At the LAK on r2SCAN geometries level, an O atom (bonded to 2 In and 1 Ga; 3.13 Å from the defect) at interstitial H (charge -1; as H on metal; nearest metals Zn at 1.6 Å, Ga at 1.9 Å, Zn at 2.7 Å, Zn at 3.0 Å and Zn at 3.6 Å) in amorphous InGaZnO4 (remark: such values missed their lab check; a learned potential made the glass; usually not the lowest form at this charge; the sign means little, as η is near 1) shows a ¹⁷O quadrupole coupling C_Q (eQV_zz/h) of -3.67 MHz.